Formula  Method  Remark  Work of separation [J/m²]
P63/mmc Ru(0001) on Pnma YAlO3(001), fit 2  r2SCAN+rVV10  this method failed a lab check: work of separation  1.77